Within rev-vdW-DF2, the band of the wag of H bonded to Ge and Si (mixed with the torsion of GeH2 bonded to Ge; one mode per cell) at the reacting site after the step Ge2H6(g) → Ge2H5* + H* (at neighbouring atoms of two dimers in one row (bare Si and bare Si)) on clean 2×1-reconstructed Si(001) surface (cell covering 2.4 square nanometres) (remark: not checked against measurements; the product may have lower forms) is found to have an IR intensity per cell with the field normal to the surface of 0.8 km/mol.
Within rev-vdW-DF2, the band of the O-H stretch of weakly hydrogen-bonded OH bonded to Si (2 modes per cell) at the reacting site after the step O-H* + Si(nPr)Cl3 → O-SiCl3* + C3H8 on α-cristobalite SiO2(101) slab bearing 4.9 single silanols (≡Si-OH) per square nanometer of surface (cell covering 1.6 square nanometres) (remark: not checked against measurements; the product may have lower forms) is found to have an IR intensity per cell with the field normal to the surface of 89 km/mol.